DFT results

With PBEsol, we obtain for Au2In2SnSb (Amm2) (remark: doubtful) an energy of mixing from AuInSn and AuInSb in the Amm2 structure of 6.242 meV/atom.